{"compound": "36H-SiC", "space_group": "P3m1, No. 156", "system": "-1.5% biaxial strain in the (0001) plane", "lab value": "unstrained SiC (phase not stated): electron mass = 0.6 m_e", "method": "r2SCAN+D3(BJ)", "electron effective mass m* [mₑ]": 0.52}
{"compound": "ordered RbMg₀.₅Cd₀.₅F₃", "space_group": "Fm3̄m, No. 225", "method": "WC", "electron effective mass m* [mₑ]": 0.52}
{"compound": "NiO", "space_group": "R3̄m, No. 166", "system": "+0.75% uniaxial strain along [1-100]", "method": "HSE06", "remark": "doubtful", "electron effective mass m* [mₑ]": 0.98}
{"compound": "HRhS₂", "space_group": "Pmn2₁, No. 31", "method": "r2SCAN+D3(BJ)", "electron effective mass m* [mₑ]": 0.34}